Simulation summary

| crystal | system | method | remark | IE of occupied level 1, numbered from the top with degenerate levels merged [eV] | IE of occupied level 2, numbered from the top with degenerate levels merged [eV] | IE of occupied level 3, numbered from the top with degenerate levels merged [eV] | IE of occupied level 4, numbered from the top with degenerate levels merged [eV] | IE of occupied level 5, numbered from the top with degenerate levels merged [eV] | IE of occupied level 6, numbered from the top with degenerate levels merged [eV] |
|---|---|---|---|---|---|---|---|---|---|
| gaseous Y(NEtMe)2(OH) | name: bis(ethylmethylamido)(hydroxo)yttrium | G0W0@ωB97X-D3(BJ)//ωB97X-D3(BJ) | not checked against measurements | 7.6 | 7.8 | 9.9 | 10.3 | 10.8 | 12.0 |
| gaseous GaBrI | name: bromoiodogallium | G0W0@ωB97X-D3(BJ)//ωB97X-D3(BJ) | not checked against measurements | 8.6 | 10.1 | 10.3 | 11.1 | 11.3 | 11.4 |
| gaseous Si(OMe)2(OtBu) | name: (tert-butoxo)dimethoxosilicon | G0W0@ωB97X-D3(BJ)//ωB97X-D3(BJ) | not checked against measurements | 7.7 | 10.6 | 10.9 | 11.1 | 11.6 | 11.9 |
| gaseous AlH(OH) | name: hydrido(hydroxo)aluminium | G0W0@ωB97X-D3(BJ)//ωB97X-D3(BJ) | not checked against measurements | 8.2 | 12.1 | 12.3 | 12.8 | 12.9 | 13.5 |